Computed values

A vacancy on the Ga sublattice in GaN (charge-state-specific ground-state geometry) was studied in r2SCAN meta-GGA (remark: the spin is unsure; not checked against measurements), where its transition level above valence band (0/-1) equals 1.01 eV, its pressure coefficient of the transition level's height above the valence band (0/-1) equals -2 meV/GPa and its pressure coefficient of the transition level's depth below the conduction band (0/-1) equals 38 meV/GPa.
Within PBE0-D3(BJ) on r2SCAN+rVV10 geometries, the reaction Si-N + HF → Si-F + H-N of one molecule with one Si-N bond in vitreous Si3N4 (one representative bond, d(Si–N) = 1.75 Å, forming ∠Si–N–Si = 113° and 123°, attacked Si bound to 4 N, leaving N to 3 Si) (remark: a learned potential made the glass; the molecule splits at another bond first; the attacked bond doesn't fully break) is found to have a calculated gap of the cell at Γ (in the product) of 5.13 eV.
Within r2SCAN-D4//ωB97X-D3(BJ), the dissociative attachment process e + CHFBr2 → F⁻ + CHBr2 in the gas phase (remark: not checked against measurements) is found to have a thermochemical threshold energy at 0 K of 1.19 eV.
adsorbed HCOO on Rh(211) was studied in rev-vdW-DF2 (remark: this method missed its lab check), where its formation energy (against H2O(g), CH4(g) and H2(g)) equals 0.70 eV.
The reaction Si-CH3 + H2 → Si-H + CH4 of one molecule with one Si-CH3 bond in organosilicate glass (SiCOH) in porous form (methyl:Si = 2:3, cell formula Si27C18O45H54) (1.84 Å bond selected for a low-energy activated complex, first shell of 3 O and 1 C for the attacked Si, 3 H and 1 Si for the leaving C, Si–C–neighbor angles 109°, 111°, 112°) was studied in r2SCAN on r2SCAN+rVV10 geometries (remark: not checked against measurements; the glass is a bond-switching model), where its energy of the molecule beside the bond before it reacts (relative to the free gas and the empty glass) equals -0.01 eV.
silicon nitride Si-N hydrolysis (aqueous, H2PO4⁻-assisted, cluster model Si(NH2)3-N(SiH3)2) (explicit solvation by 3 further H2O, 1 mol dm⁻³ etchant, by an associative mechanism) was studied in ωB97M-V/SMD//B3LYP-D4 (remark: this method missed its lab check), where its Gibbs energy of the fourth transition state relative to the separated reactants (Si-N breaks, 25 °C) equals 23.1 kJ/mol and its Gibbs energy of the product complex relative to the separated reactants (25 °C) equals -65.2 kJ/mol.
An O self-interstitial in low quartz (SiO2) (charge +1, spin 1/2, about C1 symmetry, nucleus: Si with 4 O at 1.58 to 1.77 Å, 2.65 Å from the atom with the most spin) was studied in PBEsol on HSE06 geometries (remark: the isotropic part lacks core polarization), where its isotropic ²⁹Si hyperfine coupling a equals 12.7 MHz and its axial ²⁹Si hyperfine coupling b (A∥ = a + 2b) equals -0.56 MHz.
Within r2SCAN meta-GGA, a Ga atom (neighbours O at 1.78, 1.78 and 1.86 Å; nearest metal Zn at 3.03 Å; 1.82 Å from the defect) with the most spin in its sphere at an O vacancy (charge +1; the missing O was bonded to 1 Ga and 3 Zn; nearest metals Ga at 1.8 Å, Zn at 1.9 Å, Zn at 2.1 Å, Zn at 2.6 Å and Zn at 3.3 Å) in amorphous 1:3:6 indium-gallium-zinc oxide (remark: a learned potential made the glass; this form is never the stable one in HSE06) is found to have a net s spin on the atom (in its PAW sphere) of 0.031 electrons, a net p spin on the atom (in its PAW sphere) of 0.053 electrons and a net d spin on the atom (in its PAW sphere) of 0.016 electrons.
An O atom (bonded to 1 In and 2 Ga; to 1 In, 2 Ga and 1 Zn without the defect; 1.55 Å from the defect) at an O vacancy (charge +2; the missing O was bonded to 2 In and 1 Ga; nearest metals Ga at 2.0 Å, Ga at 2.4 Å, In at 2.4 Å, In at 3.0 Å and Ga at 3.0 Å) in amorphous In-Ga-Zn oxide (In:Ga:Zn = 1:3:2) was studied in LAK on r2SCAN geometries (remark: such values missed their lab check; a learned potential made the glass; includes a lasting rearrangement of the glass), where its quadrupole coupling C_Q of ¹⁷O equals 3.31 MHz.
Within PBE0-D3(BJ)/SMD//B3LYP-D4, F⁻ attack on a Ga(OH)2(H2O)-OGa(OH)2(H2O) cluster representing Ga2O3 with Ga–O bond rupture in aqueous medium (3 additional explicit water molecules, 1 M etchant, pathway in which the metal first binds the incoming group) (remark: this method missed its lab check; includes the metal's uptake of water; the metal may hold too few waters; forms with a further bridge, which can be much lower, were left out) is found to have a Gibbs energy of the reactant complex relative to the separated reactants (25 °C) of -5.9 kJ/mol, a Gibbs energy of the first transition state relative to the separated reactants (Ga-F forms, 25 °C) of 28.8 kJ/mol, a Gibbs energy of the intermediate relative to the separated reactants (with the bond whole and a new group other than water on the metal, 25 °C) of -17.3 kJ/mol, a Gibbs energy of the second transition state relative to the separated reactants (Ga-O breaks, 25 °C) of 9.9 kJ/mol and a Gibbs energy of the product complex relative to the separated reactants (25 °C) of -7.8 kJ/mol.
polar Pca2₁ ZrO2 with cation-site fractions of 12.5% Y and 6.25% Mo (σ = 0, Zr26Y4Mo2O64 SQS (one configuration), homogeneous P reversal through Pbcm, O anions traversing the metal planes) was studied in r2SCAN meta-GGA (remark: the same calculation in r2SCAN+rVV10 missed its lab check; real films switch at far lower fields), where its intrinsic coercive field from the path's steepest slope (forward) equals 16.3 MV/cm and its intrinsic coercive field from the path's steepest slope (backward) equals 16.5 MV/cm.
Within r2SCAN+rVV10, an F atom (bonded to F; one of 2 alike) of gaseous fluorine (F2) (isolated, in vacuum) is found to have a bond length F-F of 1.40 Å.